Crystal & Symmetry & Method & Remark & Result \\
\hline
trigonal ZrS$_2$(0001) grown on cubic K$_2$O(110) & - & r2SCAN+rVV10 with HSE06 band edges & - & valence offset (film less substrate) -0.646 eV; conduction offset (film less substrate) -2.19 eV \\
cubic BN(100) on top of pyrite-type RuSe$_2$(100) & - & r2SCAN+rVV10 & - & work of separation 0.615 J/m²; shortest distance across 1.97 Å; interface dipole 0.556 eV \\
Si(001) with a Lu$_5$Si$_3$ overlayer & - & r²SCAN & - & interface energy 0.909 J/m² \\
C2/m Ga2O3(100) on Fm-3m GeTe(100) & - & r2SCAN+rVV10 & - & work of separation 0.457 J/m²; shortest distance across 3.16 Å; interface dipole 0.650 eV \\
F-43m BN(100) on P4mm BaTiO3(100) & - & r2SCAN+rVV10 & - & work of separation 2.94 J/m²; shortest distance across 1.37 Å; interface dipole 0.223 eV \\
hexagonal C(0001) on top of orthorhombic TiSi(001) & - & r2SCAN+rVV10 & - & work of separation 0.384 J/m²; shortest distance across 2.98 Å; contact potential 0.328 eV \\
cubic La$_2$O$_3$(110) grown on orthorhombic ZrGeTe$_4$(010) & - & r2SCAN+rVV10 with HSE06 band edges & - & valence offset (film less substrate) -2.03 eV; conduction offset (film less substrate) 2.24 eV \\
rhombohedral IrF$_3$(01$\bar{1}$2) on top of hexagonal ZnO(10$\bar{1}$0) & - & r2SCAN+rVV10 & - & work of separation 1.42 J/m²; shortest distance across 1.92 Å; interface dipole 1.90 eV \\
cubic GeTe(111) grown on rhombohedral Bi$_2$Te$_2$Se(0001) & - & r2SCAN+rVV10 with HSE06 band edges & - & valence offset (film less substrate) 1.04 eV; conduction offset (film less substrate) 1.03 eV \\
F-43m ZnTe(110) on I-42d CdGeAs2(101) & - & r2SCAN+rVV10 with HSE06 band edges & - & valence offset (film less substrate) -0.219 eV; conduction offset (film less substrate) 1.36 eV \\
intermetallic ZrIn$_3$ & I4/mmm & r²SCAN & - & density 8.08 g/cm³; energy above competing phases -7 meV/atom; cohesive energy 3.56 eV/atom; states at Fermi level 0.32 per eV per atom \\
cubic SrTl(111) on top of hexagonal ScAl$_3$C$_3$(0001) & - & r2SCAN+rVV10 & - & shortest distance across 2.70 Å; interface dipole 0.669 eV \\
AlGaN (Al fraction 0.1875)/AlGaN (Al fraction 0.125) on a (10$\bar{1}$0) Al$_{0.1875}$Ga$_{0.8125}$N substrate & - & HSE06 + SOC & - & electron barrier from the first layer into the second -0.0675 eV; theoretical first layer's gap 3.62 eV; theoretical second layer's gap 3.52 eV \\
CaCu5-type ThIr$_5$(10$\bar{1}$0) on top of tetragonal Ga$_2$Te$_5$(121) & - & r2SCAN+rVV10 & this method failed a lab check: work of separation & work of separation 2.58 J/m² \\
copper germanide (CuGe) & Imma & r²SCAN & - & net magnetic moment 0.00 μB per atom \\
face-centered cubic Ag(100) on top of ZrSi2-type HfGe$_2$(010), fit 3 & - & r2SCAN+rVV10 & - & work of separation 2.13 J/m²; shortest distance across 2.76 Å; contact potential 0.502 eV \\
cubic BeS(110) grown on cubic CdS(110) & - & r2SCAN+rVV10 with HSE06 band edges & - & valence offset (film less substrate) -0.0367 eV; conduction offset (film less substrate) 1.93 eV \\
Fm-3m ZrN(100) on Fm-3m ThN(100) & - & r2SCAN+rVV10 & - & work of separation 1.37 J/m²; shortest distance across 2.23 Å; contact potential -0.279 eV \\
trigonal Ge$_2$Sb$_2$Te$_5$(0001) grown on tetragonal AgAlS$_2$(110) & - & r2SCAN+rVV10 with HSE06 band edges & - & valence offset (film less substrate) 1.54 eV; conduction offset (film less substrate) -1.32 eV \\
GaIr/a-SiO$_2$ interface & - & r²SCAN & a learned potential made the glass & effective work function 4.25 eV; work function of the parted electrode 4.50 eV; unrelaxed work of separation 0.160 J/m² \\
Fm-3m TiC(100) on F-43m AlAs(110) & - & r2SCAN+rVV10 with HSE06 band edges & this method failed a lab check: a barrier's change between two metals on one substrate & electron barrier 0.558 eV; hole barrier 1.42 eV \\
cubic ZnFe$_2$O$_4$(110) on top of spinel Mg$_2$GeO$_4$(110) & - & r2SCAN+rVV10 & - & work of separation 4.05 J/m²; shortest distance across 1.76 Å; interface dipole 0.00332 eV \\
Fm-3m SnF3(110) on P63/mmc WSe2(0001) & - & r2SCAN+rVV10 with HSE06 band edges & - & valence offset (film less substrate) -2.75 eV; conduction offset (film less substrate) -0.191 eV \\
AlGaAs$_2$(001) with a K overlayer & - & r²SCAN & - & interface energy -0.312 J/m² \\